Formula, Space group, System, Functional, Remark, Result
ordered In1.5Ga1.5BAs4, "Pm, #6", "Cd-for-In substitution (site 2 of 3), sublattice concentration 1/6", hybrid DFT (HSE06), -, calculated E_LUMO − E_HOMO 0.000 eV
Ti5Ru3 intermetallic, "P4/mmm, #123", -, PET-MAD-S 1.6 (machine-learned potential), without LO-TO splitting, highest phonon wavenumber at q = 0 (without LO–TO splitting) 333 cm-1